According to transition-state theory on r2SCAN+rVV10, the reaction N-H* + MoO2Cl2 → N-MoO2Cl* + HCl on Si(100)(2×1) saturated with one NH2/H pair per dimer (all NH2 on one side of the row) (1.18 nm² surface unit cell, gas-phase pressure of 10 Pa) (remark: this method missed its lab check on sticking probabilities; the adsorbed by-product has given its proton to another atom) has a log10 of the backward rate constant (s⁻¹) at 250 °C of 10.7. At the rev-vdW-DF2//r2SCAN+rVV10 level, the reaction C7H18NSi* + H2 → SiMe3(NEt2) + H* at a full inhibitor layer of (diethylamino)trimethylsilane (bound by SiMe3(NEt2) → SiC7H18N* + ½ H2; 1.9 per nm²) on clean (0001) surface of ruthenium (1.57 nm² periodic slab model) (remark: r2SCAN+rVV10 missed its lab check on layers' densities and losses; other bonds change too) shows an E(separated products) − E(separated reactants) of 0.41 eV and an energy required to desorb the gaseous product of 0.76 eV. According to r2SCAN+rVV10, a full inhibitor layer of tris(dimethylamino)(methyl)silane (bound by SiMe(NMe2)3 → SiC7H20N3* + ½ H2) on bare TiN(100) (1.78 nm² cell, 1.1 molecules per nm²) (remark: its electronic state is in doubt; this layer may not form) has a largest pinhole diameter after desorption of the least strongly bound molecule of 9.6 Å, a fractional surface coverage by the molecules' van der Waals spheres of 0.67, a D_max of the openings in the layer of 4.4 Å and an average adsorbate height above the surface (to the top atom of each molecule) of 5.5 Å. According to transition-state theory on ωB97M-V//r2SCAN+rVV10, the reaction Ru(tmm)(CO)3 → RuC7H6O3* (in which the surface's O-H bond parts; Ru(tmm)(CO)3 = tricarbonyl(trimethylenemethane)ruthenium) at a full inhibitor layer of (dimethylamino)trimethylsilane (bound by SiMe3(NMe2) + H* → SiC3H9* + C2H7N; 3.1 per nm²) on m-HfO2(-111) with surface hydroxyls present as bridging OH (2.3 nm⁻²) and terminal OH (2.3 nm⁻²) (1.31 nm² surface unit cell, gas-phase pressure of 10 Pa) (remark: not checked against measurements; a higher saddle may lie on the way; with estimated vibrations) has an activation energy of the reaction from the adsorbed state, from the local Arrhenius slope at 250 °C of 3.53 eV, a decadic logarithm of the rate coefficient in s⁻¹ for reaction out of the adsorbed state at 250 °C of -22.6 and a log10(forward TOF / s⁻¹) at 250 °C, without the back reaction of -32.4. At the transition-state theory on rev-vdW-DF2//r2SCAN+rVV10 level, the reaction O-H* + Ru(PhEt)(Et-chd) → O-Ru(Et-chd)(PhEt·H)* (Ru(PhEt)(Et-chd) = (1-ethyl-1,4-cyclohexadiene)(ethylbenzene)ruthenium) on native oxide of molybdenum, modeled as amorphous MoO3 with 4.1 OH per nm² (1.46 nm² surface unit cell, gas-phase pressure of 10 Pa) (remark: this method missed its lab check on sticking probabilities; a higher saddle may lie on the way; a lower path may exist; one patch of a glass that a learned potential made; with estimated vibrations) shows a decadic logarithm of the rate coefficient in s⁻¹ for reaction out of the adsorbed state at 250 °C of -2.7. At the transition-state theory on optB88-vdW//r2SCAN+rVV10 level, the reaction N-H* + Ru(dmbd)(CO)3 → N-Ru(CO)3(dmbd·H)* (Ru(dmbd)(CO)3 = tricarbonyl(2,3-dimethylbutadiene)ruthenium) on amorphous Si3N4 slab terminated by F (4.3 per nm²) and NH (4.3 per nm²) (1.16 nm² surface unit cell, gas-phase pressure of 10 Pa) (remark: r2SCAN+rVV10 missed its lab check on sticking probabilities; its edge-sharing tetrahedra may be unusually reactive; one patch of a glass that a learned potential made; the product can fall back, so it assumes a further step that takes 1 s; the slab has a lower form; with estimated vibrations) shows a common logarithm of the net per-site reaction rate in s⁻¹ at 150 °C, competition from other reactions ignored of -13.3, a common logarithm of the net per-site reaction rate in s⁻¹ at 250 °C, competition from other reactions ignored of -12.2, a common logarithm of the net per-site reaction rate in s⁻¹ at 350 °C, competition from other reactions ignored of -12.7 and a common logarithm of the net per-site reaction rate in s⁻¹ at 450 °C, competition from other reactions ignored of -13.0. According to r2SCAN+rVV10, the reaction Mo(CO)6 → Mo(CO)5* + CO on hydroxylated rutile SnO2(110) surface, terminal OH density 4.7 nm⁻² and bridging OH density 4.7 nm⁻² (1.29 nm² periodic slab model) (remark: sensitive to the slab's thickness) has a Mo–O separation at the saddle point for the bond that forms of 2.65 Å, a dTS(Mo–C) of the bond cleaved in the reaction of 2.74 Å, a lower bound on the magnitude of the imaginary vibrational frequency at the transition state of 117 cm⁻¹ and a ΔZPE‡ relative to the separated reactants of -0.03 eV. At the rev-vdW-DF2//r2SCAN+rVV10 level, the reaction C10H23OSi* + H2 → C10H24OSi + H* at a full inhibitor layer of (dimethylamino)dimethyl(octyl)silane (bound by SiMe2(nOct)(NMe2) + H* → SiC10H23* + C2H7N; 2.7 per nm²) on amorphous Al2O3 with 7.2 OH per nm² (1.11 nm² cell) (remark: r2SCAN+rVV10 missed its lab check on layers' densities and losses; crowded by its periodic images; one patch of a glass that a learned potential made; the slab has a lower form) shows a transition-state energy relative to the separated reactants of 1.65 eV.